Calculated properties

formula  system  functional  remark  segregation energy from a substitutional site in bulk WSi2 (negative if bound) (most stable site) [eV]
W-site Ti at the symmetric tilt grain boundary with (112) boundary plane and [1-10] tilt axis in C11b WSi$_{2}$  area per solute atom of 0.82 nm²  PBEsol  not checked against measurements  -0.74